Computed values

Within HSE06, cubic MnNi$_7$ in Fm$\bar{3}$m (at a pressure of 8 GPa) is found to have a calculated energy band gap of 0.00 eV.
orthorhombic NaMg$_2$InSe$_4$ in Aem2 was studied in HSE06, where its calculated energy band gap equals 2.39 eV.
Within HSE06, CaSbO3 in R-3 (on the lattice of CaBiO3) is found to have a calculated energy band gap of 2.30 eV.
Within PBE0, monoclinic Mg$_2$BeCd$_2$HgTe$_6$ in Pm is found to have a calculated energy band gap of 2.57 eV.